First-principles data

| formula | space group | method | K0 [GPa] |
|---|---|---|---|
| hexagonal perovskite BaNiO3 | - | r2SCAN meta-GGA | 99 |
| LiZr3O | Pm-3m | r2SCAN meta-GGA | 116 |
| PrNi4Ga | Cmmm | r2SCAN meta-GGA | 145 |
| Mn2Ga5 | P4/mbm | r2SCAN meta-GGA | 84 |
| VW5B3 | Cm | r2SCAN meta-GGA | 330 |
| ThCuSn | P63/mmc | r2SCAN+rVV10 | 101 |
| Ta6AlC6O2 | P-4m2 | r2SCAN meta-GGA | 292 |
| Tl3Ga5O12 | Pc | r2SCAN+rVV10 | 120 |